Computed values

1. manganese hexacyanoosmate(II) [P3̄1m]: r²SCAN energy of formation -0.04 eV/atom
2. NbPtB [Cmcm]: r²SCAN (remark: metallic, and in good metals electrons carry most of the heat) bulk over shear modulus 2.04, longitudinal sound speed 5.88 km/s, transverse sound speed 3.20 km/s, mean sound speed 3.57 km/s, Debye temperature 457 K, minimum lattice thermal conductivity 1.3 W/(m K)